Computed values

According to DFT (PBEsol), the band of the Si-O stretch of OH bonded to Si (mixed with the motion of the slab's own bonds; 3 modes per cell) at the reacting site before the step O-HfBr3* + H2O → O-HfBr2(OH)* + HBr (earlier: HfBr4 binds at O-H and loses Br as HBr) on α-cristobalite SiO2(101) with 4.9 single silanols per nm² (1.6 nm² cell) (remark: not checked against measurements) has an integrated IR absorption intensity per cell, polarised along the surface normal of 34 km/mol.